r2SCAN with HSE06 band edges predicts that Pt on Ge's site in zinc-blende GeSi in F-43m (in the growth that favours it most, with chemical potentials relative to the elements of -1.38 eV for Pt and 0 eV for Ge) (remark: not checked against measurements) has a formation energy in the +1 charge state with the Fermi level at the valence band maximum of 1.30 eV, a formation energy in the 0 charge state with the Fermi level at the valence band maximum of 1.51 eV, a formation energy in the -1 charge state with the Fermi level at the valence band maximum of 2.20 eV, a formation energy in the -2 charge state with the Fermi level at the valence band maximum of 3.28 eV and a formation energy (E_F = E_g/2) of 1.51 eV. HSE06-D3(BJ)//r2SCAN+rVV10 gives the reaction O-H* + Hf(MeCp)2Me(OMe) → O-Hf(MeCp)2Me* + MeOH (Hf(MeCp)2Me(OMe) = methoxo(methyl)bis(methylcyclopentadienyl)hafnium) at a full inhibitor layer of acetylacetone (enol) (bound by Hacac + OH* → C5H7O2* + H2O; 3.3 per nm²), less one molecule per cell, on OH-terminated amorphous HfO₂ (6.7 OH nm⁻²) (1.19 nm² cell) (remark: not checked against measurements; a surface atom is drawn up, over an unknown barrier; one patch of a glass that a learned potential made) a ΔE_rxn (separated reactants → separated products) of 0.49 eV. DFT-r2SCAN gives near-interfacial oxygen vacancy in the Si₄O₅N₂/Si(001) system (4.7 Å into the amorphous Si4O5N2 from interface 1, total charge 0, reaction: among the atoms of Si-Si + H2O, a step that breaks O-H and forms Si-H) (remark: one path at one site in one model; may include a change elsewhere in the stack; not checked against measurements) a reaction energy, ΔE of -3.35 eV. DFT-HSE06 gives a nearest-neighbor Cᵢ–Au_Si pair in Si (silicon) (charge -2, spin 1/2, about Cs symmetry, nucleus: Si with 1 C at 1.86 Å, 3 Si at 2.30 to 2.49 Å and 1 Au at 2.42 Å, 1.86 Å from the atom with the most spin) (remark: the isotropic part lacks core polarization) a ²⁹Si HFC A_xx (principal value of smallest magnitude) of 31.6 MHz, a median-magnitude eigenvalue of A(²⁹Si) of 33.7 MHz and a largest-magnitude principal component of A(²⁹Si) of 33.9 MHz. DD-r2SCAN gives N_Si in beta-silicon nitride (net spin 1 μB at charge +2 and 0 μB at charge +1) (remark: a lower electronic state was found; one vibration describes it poorly; from an extrapolated curve; such values missed their lab check) a Huang–Rhys factor S for relaxation in charge state +2 from the geometry of charge state +1 of 46. HSE06 on r2SCAN+rVV10 geometries predicts that Sn-doped, O-deficient polar orthorhombic Pca2_1 ZrO₂ with Sn on 6.25% of cation sites and uncompensated vacancies on 1.56% of O sites (stress-free, one quasi-random Zr30Sn2O63 cell, uniform polarization reversal with oxygen crossing the cation planes, through Pbcm) has a calculated band gap (at the transition state) of 3.65 eV. DFT-r2SCAN predicts that an O atom (bonded to 2 In and 2 Zn at 1.99 to 2.25 Å) in reduced-density amorphous InGaZnO₄ (ρ = 5.24 g cm⁻³) (defect-free, quenched sample 5) (remark: such values missed their lab check; a learned potential made the glass) has a ¹⁷O quadrupole coupling C_Q (eQV_zz/h) of -1.93 MHz and an EFG asymmetry parameter η of 0.76. rev-vdW-DF2//PBE0-D3(BJ) predicts that the gas-phase reaction NbBr4 → NbBr3 + Br (remark: not checked against measurements) has a ΔH_298K of reaction of 361.2 kJ mol⁻¹. DFT-r2SCAN gives an O atom (bonded to 4 In at 2.10 to 2.26 Å) in amorphous In₂O₃ (a-In₂O₃) (defect-free, quenched sample 2) (remark: such values missed their lab check; a learned potential made the glass) a ¹⁷O quadrupole coupling C_Q (eQV_zz/h) of -2.22 MHz and an EFG asymmetry parameter η of 0.38. harmonic transition-state theory on optB88-vdW//rev-vdW-DF2 gives the reaction CH3NH* → CH3* + NH* on Co/Si-terminated CoSi2(110) (remark: the same calculation in rev-vdW-DF2 missed its lab check on barriers) a base-10 logarithm of the forward reaction rate constant in s⁻¹ at 200 °C of -8.3, a base-10 logarithm of the forward reaction rate constant in s⁻¹ at 300 °C of -4.5, a base-10 logarithm of the forward reaction rate constant in s⁻¹ at 400 °C of -1.8 and a log10 of the reverse reaction rate per site in s⁻¹ at unit coverages and 300 °C of -8.5. r2SCAN+rVV10 predicts that polar orthorhombic (Pca21) HfO2 with Sr on 3.12% of the cation sites and compensating vacancies on 1.56% of the O sites ((111) film at +3% biaxial strain, one quasi-random Hf31SrO63 cell) has an ECN of Sr of 6.3, an average bond distance of Sr to its bonded neighbors of 2.458 Å, an ECN of Hf of 6.4, an average bond distance of Hf to its bonded neighbors of 2.136 Å, an ECN of O of 3.3 and an average bond distance of O to its bonded neighbors of 2.139 Å. r2SCAN + spin-orbit coupling gives Be₁₇Hf₂ in R3̄m, rhombohedral (r2SCAN structure) a ⟨v_F⟩ of 6.58 ×10⁵ m/s. ωB97X-D3(BJ) gives the TS of the ligand exchange BCl₃(g) + Al(C₂H₅)₃(g) → BCl₂CH₂CH₃(g) + Al(C₂H₅)₂Cl(g) (singlet path) an incipient Al–Cl bond distance of 2.49 Å and a MBO(Al···Cl) for the bond being formed of 0.33. detailed balance with unit sticking on r2SCAN+rVV10//rev-vdW-DF2 gives CH2CHCHCH2 adsorbed on Ru(10-15) (remark: the same calculation in rev-vdW-DF2 missed its lab check on binding energies) a lg(k_des/s⁻¹) at T = 200 °C of -19.9, a lg(k_des/s⁻¹) at T = 300 °C of -13.3 and a lg(k_des/s⁻¹) at T = 400 °C of -8.8. r2SCAN+rVV10 gives EtCOOH adsorbed on bare Cu(111) (coverage 1.14 per nm², intact) a d_min(O_ads-Cu_surf) of 2.06 Å, a largest change in carbon-oxygen bond length on adsorption of -0.038 Å and a largest change in oxygen-hydrogen bond length on adsorption of 0.025 Å. PBEsol ΔSCF on r2SCAN+rVV10 geometries predicts that a C atom (in C4H10AlO; bonded to H, O and 2 C) of reacted AlMe2(OiPr) (split into C4H10AlO (on Mo) and CH3 (on Mo)) on clean Mo(110) (coverage 0.89 per nm²) (remark: not checked against measurements; other products may be lower) has a core-level C 1s binding-energy shift (relative to C bonded to H, O and 2 C in gaseous AlMe2(OiPr), after adding the adsorbate-free surface's work function) of -0.51 eV. DFT-r2SCAN gives vacancy-assisted tungsten migration in Zr (zirconium) in P6₃/mmc, hexagonal (on Zr's site, paired with a vacancy of Zr) (remark: this method missed its lab check on differences between solutes) an activation energy for diffusion including vacancy formation, thermal equilibrium vacancies of 2.98 eV and an activation energy of diffusion at a fixed vacancy concentration of 0.69 eV. RPBE//rev-vdW-DF2 predicts that N(CH₃)₂* + NH₃* → HN(CH₃)₂* + NH₂* on TiN(100) (N/Ti termination) (remark: a lower minimum lies just before the saddle; the top lies below the separated reactants or products) has a ΔE‡ from the separately adsorbed reactants of 0.04 eV. r2SCAN+rVV10//rev-vdW-DF2 gives an adlayer of chd on Rh(211) (1.78 nm² cell, chd: 1,3-cyclohexadiene) (remark: not checked against measurements; the slab's lower magnetic state isn't used) a ΔE_ads per adsorbate (mean, 0.6 nm^-2, negative = exothermic) of -3.31 eV, a ΔE_ads per adsorbate (mean, 1.1 nm^-2, negative = exothermic) of -3.28 eV, a ΔE_ads per adsorbate (mean, 1.7 nm^-2, negative = exothermic) of -3.24 eV, a ΔE_ads per adsorbate (mean, 2.2 nm^-2, negative = exothermic) of -3.21 eV and a ΔE_ads per adsorbate (mean, 3.4 nm^-2, negative = exothermic) of -2.28 eV. r2SCAN+rVV10//rev-vdW-DF2 predicts that SiI₃N(C(CH₃)(NCH₃))(CH₃) adsorbed at the δ-Ni₂Si(100) facet terminated by nickel atoms (cell edges ordered b < a < c) (remark: the same calculation in rev-vdW-DF2 missed its lab check on binding energies; a lower, chelated state may have been missed; some starts fell apart, so it may be short-lived) has a Gibbs adsorption energy within the harmonic approximation at 200 °C and 10 Pa of -0.58 eV, a Gibbs adsorption energy within the harmonic approximation at 300 °C and 10 Pa of -0.24 eV and a Gibbs adsorption energy within the harmonic approximation at 400 °C and 10 Pa of 0.09 eV. ωB97M-V//r2SCAN+rVV10 gives SiH3(NMe2) adsorbed on bare AlN(10-10) (coverage 1.08 per nm², intact) (remark: not checked against measurements; at best metastable, as a reacted form is lower in r2SCAN+rVV10) an electronic adsorption energy ΔE_ads, exothermic negative of -2.18 eV. DFT-r2SCAN predicts that oxygen vacancy in amorphous indium–gallium–zinc oxide (In:Ga:Zn atomic ratio 1:1:2) (162-atom sample no. 8) (remark: a learned potential made the glass; not checked against measurements; the RPA puts such levels lower in energy) has a defect level +2/0 below E_C (positive = below the CBM), with each charge state at its minimum-energy site of -0.25 eV. harmonic transition-state theory on RPBE//rev-vdW-DF2 predicts that AlI₂(ads) → AlI(ads) + I(ads) on CoAl(110) with mixed Al/Co termination has a log10 of the reverse reaction rate per site in s⁻¹ at unit coverages and 300 °C of 9.6. r2SCAN-D4/SMD//B3LYP-D4 with no outer waters predicts that the aqueous conversion of [Cu(C2H2N3)(H2O)4]⁺ (square pyramidal, doublet, ligand bound by 1 ring N) to [Cu(C2H2N3)(H2O)5]⁺ (octahedral, doublet, ligand bound by 1 ring N) (balanced by liquid water; ligand, in any protonation state: 1,2,3-triazole) (remark: not checked against measurements) has a standard ΔG at 25 °C of 0.7 kJ mol⁻¹.